Computed values

- Cu4In3GaO8 (P-3m1), +1.5% biaxial strain in the (0001) plane: MACE-MPA-0 (machine-learned potential) ΔE vs. the undeformed cell 3.352 meV per atom, avg. in-plane stress (+ = tension) 2.535 GPa
- scandium tantalate (Pnc2), [001] axis strained uniaxially by -1.6%: MACE-MPA-0 (machine-learned potential) ΔE vs. the undeformed cell 1.542 meV per atom, uniaxial stress σ (positive in tension) -2.602 GPa
- Ta₃Nb₃Pb₂ (R32), +2.4% biaxial strain parallel to (0001): PET-OMAD-S (machine-learned potential) ΔE vs. the undeformed cell 7.113 meV per atom, avg. in-plane stress (+ = tension) 2.517 GPa
- ZnP2O6 (Cc), +1% uniaxial strain along [010], other dimensions held: PBEsol ΔE vs. the undeformed cell 0.108 meV per atom, uniaxial stress σ (positive in tension) 0.732 GPa
- Co₂Ni₅ (Immm), [100] axis strained uniaxially by +1%: MEAM (force field) ΔE vs. the undeformed cell 0.809 meV per atom, uniaxial stress σ (positive in tension) 2.336 GPa
- titanium aluminide (P-6m2), +1% biaxial strain parallel to (0001): PET-OMat-S (machine-learned potential) ΔE vs. the undeformed cell 2.028 meV per atom, avg. in-plane stress (+ = tension) 1.831 GPa
- Mg₃Zn₂O₅ (R-3m), [0001] axis strained uniaxially by -1.5%: MACE-MPA-0+D3(BJ) (machine-learned potential) ΔE vs. the undeformed cell 1.889 meV per atom, uniaxial stress σ (positive in tension) -4.145 GPa
- Zr₂CuSe₄ (Fd-3m), +1% biaxial strain parallel to (110), zero out-of-plane strain: PET-OMAD-S (machine-learned potential) ΔE vs. the undeformed cell 2.402 meV per atom, avg. in-plane stress (+ = tension) 1.696 GPa
- BST50 (Pm), [100] axis strained uniaxially by +3%: rigid-ion Morse (force field) (remark: doubtful) ΔE vs. the undeformed cell 4.683 meV per atom, uniaxial stress σ (positive in tension) 3.890 GPa
- 2H-gallium(II) sulfide, +1.5% biaxial strain parallel to (0001): LDA ΔE vs. the undeformed cell 4.221 meV per atom, avg. in-plane stress (+ = tension) 2.130 GPa
- M'-yttrium tantalate, -0.5% biaxial strain parallel to (100): AM05 ΔE vs. the undeformed cell 0.519 meV per atom, avg. in-plane stress (+ = tension) -1.379 GPa
- LuYO₃ (P3m1), [11-20] axis strained uniaxially by +1%: PBE ΔE vs. the undeformed cell 0.274 meV per atom, uniaxial stress σ (positive in tension) 0.644 GPa